Cu3Al (Pmmn), interstitial C next to a vacancy of Cu, vacancy on the 2b Cu site, with the a axis shorter than b by r2SCAN + defect scattering theory (remark: not checked against measurements) -> Δρ0,avg/c in the dilute limit 12.6 μΩ cm per at.%, residual resistivity increase per at.% of defects along [100], dilute limit 9.99 μΩ cm per at.%, dilute-limit defect resistivity per at.% for current along b 14.2 μΩ cm per at.%, dilute-limit defect resistivity per at.% for current along c 13.5 μΩ cm per at.%